Calculated properties

compound  space group  system  theory  remark  result
Si(100)-(2×1), with one Cl on each dimer atom, then modified (Cl replaced by F: 6.8 per nm²)  -  recoil ejection of SiF from the surface, kick along the outward normal to the group SiF as a whole, which has 3 Si-Si bonds to the surface and whose Si lies 1.51 Å below the highest atom, 1.18 nm² cell at 0 K, one trajectory after a recoil of 8.553 eV  r²SCAN molecular dynamics  -  kinetic energy of the SiF along the normal (at 101.88 fs) 1.19 eV; kinetic energy of the SiF along the normal (at 124.66 fs) 0.96 eV
isolated Ga atom dissolved interstitially in a-C:H (H atomic fraction 36%)  -  E$_F$ = (E$_{VBM}$ + E$_{CBM}$)/2  DD-PBE0 on r²SCAN geometries  not checked against measurements; the glass is a bond-switching model; no lower charge was tried; charge or spin leaves the guest in some cells  most stable charge state 0.00 e
anatase TiO2  I41/amd  N on O's site next to N on O's site, in its lowest form at each charge  DD-r²SCAN  the pair may not be bound; not checked against measurements  relaxation volume (charge -2, Fermi level at the valence band top) 3.8 Å³; relaxation volume (charge -2, Fermi level at the conduction band bottom) 4.3 Å³; slope of the formation energy with tensile biaxial strain in the (001) plane (charge -2, Fermi level at the valence band top) -179 meV/%; slope of the formation energy with tensile strain under uniaxial stress along [100] (charge -2, Fermi level at the valence band top) -72 meV/%
non-crystalline Si$_4$O$_5$N$_2$  -  reaction Si-N + H2O → Si-OH + H-N of one molecule with one Si-N bond, N bound to 3 Si is displaced from Si with 3 O and 1 N ligands, at a single representative 1.76 Å bond forming Si–N–Si angles of 111° and 119°  rev-vdW-DF2 on r²SCAN+rVV10 geometries  barely checked against measurements; a learned potential made the glass; probably about 0.2 eV too low, to judge by coupled cluster on molecules; the highest of 2 saddles  transition-state energy (relative to the free gas and the empty glass) 1.48 eV; activation barrier (from the molecule's lowest state beside the bond) 1.73 eV
the gas-phase reaction MoI4 + H2 → MoHI3 + HI  -  -  PBE0-D3(BJ)  -  magnitude of the transition state's imaginary frequency 50 cm-1; H-H distance in the transition state (breaking bond) 1.522 Å; Mo-I distance in the transition state (breaking bond) 3.593 Å; I-H distance in the transition state (forming bond) 1.665 Å; Mo-H distance in the transition state (forming bond) 1.681 Å
amorphous In-Zn oxide (In:Zn = 1:3)  -  O atom (bonded to 4 Zn; 3.77 Å from the defect) at interstitial H (charge -1; as a hydroxyl; nearest metals Zn at 2.2 Å, In at 2.4 Å, Zn at 2.5 Å, In at 2.6 Å and Zn at 2.6 Å)  DFT (r2SCAN)  not checked against measurements; a learned potential made the glass; it may ionize in a larger cell; metals trap two of the electrons, and in HSE06 such forms are almost never as stable as charge +1; includes a lasting rearrangement of the glass; without the cell's charged background, about 0.2 eV higher per unit of positive charge; with the core hole its sign may differ  initial-state O 1s binding-energy shift (relative to its element's mean in the defect-free film) -0.17 eV; initial-state O 1s binding-energy shift (relative to the same atom without the defect) 0.53 eV
HCl_ads + O_ads -> OH_ads + Cl_ads on Al$_3$Ta(110) (Al-terminated)  -  -  harmonic transition-state theory on r²SCAN+rVV10//rev-vdW-DF2  the same calculation in rev-vdW-DF2 missed its lab check on barriers; no saddle, as the path falls straight to the products  log10 of the forward rate constant in s⁻¹ (200 °C, per site at unit coverages) 13.0; log10 of the forward rate constant in s⁻¹ (300 °C, per site at unit coverages) 13.0; log10 of the forward rate constant in s⁻¹ (400 °C, per site at unit coverages) 12.8; log10 of the backward rate constant in s⁻¹ (300 °C, per site at unit coverages) 3.4
B-for-Si substitution at the Si-terminated CoSi$_2$(111)/Ta-terminated TaN(0001) (WC-type) CSL interface  -  one solute per 0.86 nm² of interface, lattice-matched at 7:12 surface cells with a 10.9° twist, mismatch strain of -2.2% and -2.2% taken up by TaN  RPBE  not checked against measurements; an idealized interface, with no sites tried inside the TaN  segregation energy from a substitutional site in bulk CoSi2 (negative if bound) (most stable site) -1.49 eV
gas-phase reaction SiCl(CH3)3 + Si(OSiH3)3 → Si(CH3)3 + SiCl(OSiH3)3  -  second reactant: a molecular model of an E′ centre, which is a threefold Si with an unpaired electron; surface modeled: silica  ωB97M-V//ωB97X-D3(BJ)  not checked against measurements  reaction enthalpy at 298 K -5.6 kJ/mol; Gibbs energy of reaction at 100 °C and 1 bar -5.1 kJ/mol; Gibbs energy of reaction at 200 °C and 1 bar -4.9 kJ/mol; Gibbs energy of reaction at 300 °C and 1 bar -4.8 kJ/mol; Gibbs energy of reaction at 400 °C and 1 bar -4.6 kJ/mol
orthorhombic disilicon dinitride oxide  No. 36  substitutional Sr impurity at the Si site  hybrid DFT (HSE06)  -  zero phonon line (electron capture at charge -1) 3.73 eV; relaxation energy (electron capture at charge -1) 1.40 eV; mean phonon energy (electron capture at charge -1) 87 meV; classical barrier to nonradiative capture (electron capture at charge -1) 0.97 eV; emission peak if radiative (electron capture at charge -1) 2.33 eV; emission width at 300 K (electron capture at charge -1) 0.85 eV
hydrogen interstitial near the interface between orthorhombic Hf$_{0.5}$Zr$_{0.5}$O$_2$(100) and amorphous SiO$_2$  -  4.0 Å into the orthorhombic Hf0.5Zr0.5O2 from interface 2, bonded to 1 O at charge +1, bonded to 2 Hf + 1 Zr at charge -1  DFT (r2SCAN)  one site in one model; a metastable level in HSE06; the H stays a proton, with its electrons on the stack's own atoms; the same calculation in HSE06 missed its lab check  transition level above valence band of orthorhombic Hf0.5Zr0.5O2 (+1/0) 4.15 eV; transition level above valence band of orthorhombic Hf0.5Zr0.5O2 (0/-1) 2.16 eV
unsupported 8-cation-layer ZrO$_2$ (112) slab cleaved from the tetragonal P42/nmc phase  -  Miller indices referred to a 3.6 × 3.6 × 5.2 Å cell, under +3% biaxial strain, clean surfaces  one-shot HSE06 on r²SCAN+rVV10 orbitals and geometries  not checked against measurements; it may have no barrier to the lower form; only metastable  surface energy (mean of both faces, relative to the equally strained crystal) 1.47 J/m²; energy relative to the bulk monoclinic (P21/c) phase without strain 593.6 meV per cation